| formula | case | functional | remark | QTAIM charge of Hf in the presence of the core hole, including the hole's charge [e] |
|---|---|---|---|---|
| fluorinated m-HfO2(-111) at a coverage of 18.3 F atoms nm⁻² | surface Hf atom (bonded to 3 O and 4 F, and to C of the adsorbate; 2.2 Å below the adsorbate-free surface's top heavy atom) beside intact adsorbed AlMe3, 0.76 nm⁻² coverage | r²SCAN on r²SCAN+rVV10 geometries | the surface is metastable, as it has a lower form; partly dissociated, with a bond stretched by over 18%; at best metastable, as a reacted form is lower; a bond of the surface opens; less sure, as electrons probably drifted into a level that the hole pulls down | 2.72 |